## Al4 As1 In8 P6 Sb5 (Cm, No. 8)
PBEsol results
volume: 27.4 Å3/atom